First-principles data

crystal & functional & shortest bond from adsorbate Ta to surface Si [Å] & shortest bond from adsorbate Ta to surface Ta [Å] & longest Ta-C bond length within the adsorbate [Å] & C-O bond length within the adsorbate [Å] \\
\hline
Ta(CO)2 adsorbed on Si-terminated TaSi2(10-12) & rev-vdW-DF2 & 2.55 & 3.17 & 2.12 & 1.16 \\